First-principles data

## orthorhombic Ba2Pd5Sn3 (Ibam, no. 72)
r2SCAN meta-GGA results
Vzz at the Ba nucleus: -1.96 ×10²¹ V/m²
electric field gradient asymmetry η at the barium nucleus: 0.31
absolute value of the nuclear quadrupole coupling constant of barium: 11.2 MHz
highest Ba NQR frequency: 5.69 MHz

## orthorhombic Hg2TlF (Pmmn, no. 59)
r²SCAN+rVV10 results
conduction-band effective mass: 0.30 m_e

## monoclinic Na2S2O5 (P21/c, no. 14)
r2SCAN meta-GGA results
conduction-band effective mass: 2.60 m_e

## SrPb4Se5 (Immm)
HSE06 hybrid DFT results
theoretical band-gap energy: 1.4 eV